Calculated properties

The recoil ejection of HfF from the surface of HfO₂(-111) in its monoclinic phase, terminated by 2.3 terminal and 2.3 bridging OH per square nanometre, with OH then replaced by F at a density of 3.1 per square nanometre (outward-normal kick to the whole HfF group incl. shared ligands, 6 Hf-O and 1 F-Hf bonds to the surface, Hf 2.66 Å below the highest atom, 1.31 nm² cell, 0 K) was studied in DFT (r2SCAN), where its mean length of its Hf-O bonds to the surface before the kick equals 2.15 Å, its F–Hf distance (bond to the surface, before recoil) equals 2.18 Å, its length of the group's internal Hf-F bond before the kick equals 2.04 Å, its summed Bader atomic charges of the moiety before the momentum kick equals 1.91 e, its net atomic charge from Bader analysis of the Hf atom about to be kicked equals 2.65 e and its mean Bader charge ⟨q_Hf⟩ of its bonding partners before the recoil equals 2.70 e. diamond:Bi (Fd-3m host, 1.56% Bi occupancy of the C sites, 2.8×10²¹ dopants per cm³) (neutral dopants on a regular lattice, r2SCAN cell of the dopant-free crystal, SOC off) was studied in TASK on r2SCAN geometries (remark: not checked against measurements; its carriers are neither clearly free nor bound), where its valence band edge shift due to doping (lowest split component) equals -1.513 eV, its spectral weight in the lowest-energy level arising from valence band edge splitting equals 16 %, its Ev(doped) − Ev(undoped) for the second-lowest sublevel of the split edge equals 0.298 eV and its spectral weight w of the second-lowest-lying state split from the VB edge equals 78 %. A complex of O at an interstitial site and Ti substituting for Si (Oᵢ–Ti(Si)) in 4H-SiC (4H polytype, charge +1, spin 1/2, on the quasi-cubic site of Si, about Cs symmetry, nucleus: C with 1 O at 1.37 Å, 2 Si at 1.84 Å and 1 Ti at 2.35 Å, with the most spin) was studied in hybrid DFT (HSE06), where its A(¹³C) principal value (smallest in magnitude) equals 4.75 MHz, its intermediate-magnitude principal value of the ¹³C hyperfine tensor equals 7.58 MHz, its principal ¹³C hyperfine coupling constant of largest magnitude equals 171 MHz and its core-polarization contribution to the ¹³C isotropic hyperfine coupling constant equals -62.2 MHz. The reaction PH2C(CH3)3(g) → PHC(CH3)3* + H* (dissociative adsorption; PHC(CH3)3 goes to the Al atom and H to the As atom) at two bonded surface atoms (bare Al and bare As) on clean AlAs(110) (1.36 nm² cell) was studied in r2SCAN+rVV10, where its final length of the P-Al bond formed in the reaction equals 2.34 Å and its final length of the H-As bond formed in the reaction equals 1.51 Å. polar orthorhombic (Pca21) ZrO2 with Sr on 3.12% of the cation sites and Mo on 3.12% of the cation sites (stress-free, one quasi-random Zr30SrMoO64 cell, uniform polarization reversal through the tetragonal structure) was studied in r2SCAN+rVV10, where its mean anion displacement relative to the cations equals 0.564 Å and its effective charge of an anion over its travel equals -1.97 e. An O atom (neighbours Ga at 1.88 Å (which has 3 O), Ga at 1.88 Å (4 O), In at 2.17 Å (4 O); 5.83 Å from the defect) at an O vacancy (charge +1; the missing O was bonded to 2 Ga and 1 Zn; nearest metals Ga at 1.9 Å, Zn at 2.3 Å, Ga at 2.4 Å, Zn at 3.1 Å and Ga at 3.5 Å) in amorphous InGaZnO_x (In/Ga/Zn molar ratio 1/1/2) was studied in HSE06 on r2SCAN geometries (remark: a learned potential made the glass; this form is never the stable one in HSE06), where its s contribution to the local spin moment in the PAW sphere equals 0.012 electrons and its atomic p spin population (PAW sphere) equals 0.046 electrons. Within r2SCAN on HSE06 geometries, Cd substituting for In (CdIn) in cubic In₂O₃ (charge 0, spin 1/2, on the In site with 6 O at a mean 2.19 Å, about C2 symmetry, nucleus: O with 3 In at 2.15 to 2.20 Å and 1 Cd at 2.25 Å, 2.82 Å from the atom with the most spin, mean of 2 alike) (remark: in a test radical the isotropic part was over 25% off the all-electron value) is found to have a Fermi contact hyperfine coupling a_iso of ¹⁷O of -23.7 MHz and an anisotropic ¹⁷O hyperfine coupling constant b (A∥ = a + 2b) of -24.9 MHz. Vanadium substituting for Ti in antiferrodistortive SrTiO₃ (charge +1, atom: Ti with 6 O at 1.85 to 2.15 Å, 3.9 Å from the defect) was studied in PBEsol ΔSCF on r2SCAN geometries (remark: such values missed their lab check, which had only other elements), where its Ti 2p core-level shift relative to the perfect crystal equals -0.03 eV.